First-principles data

Compound & Symmetry & Method & Formation enthalpy [eV/atom] & lab value \\
\hline
ZnGa$_{11}$N$_{12}$ & P31m, no. 157 & DFT (r2SCAN) & -0.53 & - \\
ZnInAsTe & Pmn21 & r2SCAN+rVV10 & -0.43 & - \\
Mo$_{4}$N$_{5}$ & C2/m, no. 12 & DFT (r2SCAN) & -0.53 & - \\
BaAuAs & P6$_{3}$/mmc, no. 194 & DFT (r2SCAN) & -1.09 & - \\
nitrogen sesquioxide & P2$_{1}$2$_{1}$2$_{1}$, no. 19 & HSE06+D3 & 0.04 & - \\
Cs$_{3}$LiCu$_{2}$MgTe$_{4}$ & C2/m, no. 12 & r2SCAN+rVV10 & -0.89 & - \\
Zr$_{4}$N$_{5}$H & I4, no. 79 & DFT (r2SCAN) & -1.65 & - \\
kyanite (Al2SiO5) & P-1 & hybrid DFT (HSE06) & -3.06 & formation enthalpy -2594.2 kJ/mol (kyanite, 298 K, assessed for consistency with phase equilibria) \\
Cs2HgSnTe4 & I-42m & r2SCAN+rVV10 & -0.73 & - \\
α-zirconium & - & DFT (r2SCAN) & 0.01 & - \\
Li$_{3}$InV$_{2}$O$_{8}$ & P4$_{3}$32, no. 212 & DFT (r2SCAN) & -2.41 & - \\
Hf$_{2}$Zr$_{3}$Ge$_{5}$ & Cmcm, no. 63 & DFT (r2SCAN) & -0.79 & - \\